Crystal & Symmetry & Case & Functional & Result & experiment \\
\hline
RhAgAuZn$_{3}$ & I4/mmm & - & AM05 & density of states within about 0.4 eV of the Fermi level 0.265 states/eV per atom & - \\
Y$_{3}$TiFe$_{8}$ & Cm & Ni at the Fe position (site 2 of 4), substitution level 1/24 & PET-OMat-S (machine-learned potential) & substitution energy -0.53 eV & - \\
Na$_{2}$Ga$_{2}$GeS$_{6}$ & Fdd2 & Pb at the Ge position, substitution level 1/4 & sX-LDA & calculated widest gap near the Fermi level 2.483 eV; calculated gap between filled and empty levels 2.483 eV & undoped Na2Ga2GeS6 (orthorhombic, Fdd2): band gap 3.29 eV \\
YRu$_{2}$GeSi & - & film, in (100) orientation,, approx. thickness 8 Å, Co instead of the outermost Ru & HSE06 & largest spin moment on one atom 1.931 μB & - \\